Simulation summary

We ran rev-vdW-DF2 on CH3C(CH2)CH2(ads) on Ni2Al3(10-11) with Al termination and found that its shortest C–Al bond length between adsorbate and surface is 2.04 angstrom and its longest C-C bond length in the adsorbate is 1.54 angstrom.

When CH3C(CH2)CH2 adsorbed on Al/Cu-terminated η2-CuAl (001) (b < c < a axis convention) is calculated with rev-vdW-DF2, the shortest C–Al bond length between adsorbate and surface is 2.15 angstrom and the longest C-C bond length in the adsorbate is 1.50 angstrom.

When C2 adsorbed on Al-terminated NiAl(100) is calculated with rev-vdW-DF2, the shortest C–Al bond length between adsorbate and surface is 1.98 angstrom, the shortest C–Ni bond length between adsorbate and surface is 2.29 angstrom and the r(C–C) within the adsorbate is 1.38 angstrom.